amorphous Al2O3 at 7.2 OH per nm² with surface O-WCl4* formed via O-H* + WCl5 → O-WCl4* + HCl, reaction WCl4* + H2 → WHCl3* + HCl, 1.11 nm² slab cell, gas phase at 10 Pa
functional: transition-state theory on ωB97M-V//r2SCAN+rVV10
remark: not checked against measurements; one patch of a glass that a learned potential made; the precursor's own reaction is doubtful; the slab has a lower form
log10 of the net rate per site in s⁻¹, ignoring competing reactions (150 °C): -11.7
log10 of the net rate per site in s⁻¹, ignoring competing reactions (250 °C): -9.0
log10 of the net rate per site in s⁻¹, ignoring competing reactions (350 °C): -7.1
log10 of the net rate per site in s⁻¹, ignoring competing reactions (450 °C): -5.8